First-principles data

InGaZnO$_4$ (amorphous, quench rate = 3 K/ps), Zn atom (bonded to 4 O; 3.44 Å from the defect) at an O vacancy (charge 0; the missing O was bonded to 1 In, 1 Ga and 1 Zn; nearest metals Ga at 1.5 Å, Zn at 1.8 Å, In at 1.8 Å, In at 3.4 Å and Zn at 3.4 Å)
functional: LAK on r²SCAN geometries
remark: such values missed their lab check; a learned potential made the glass; the sign means little, as η is near 1
C_Q (e²qQ/h) of ⁶⁷Zn: 20.8 MHz

indium zinc oxide (amorphous, 1 In per 3 Zn), Zn atom (bonded to 5 O at 1.95 to 2.39 Å), defect-free, quenched sample 1
functional: HSE06 on r²SCAN geometries
remark: such values missed their lab check; a learned potential made the glass
C_Q (e²qQ/h) of ⁶⁷Zn: -16.3 MHz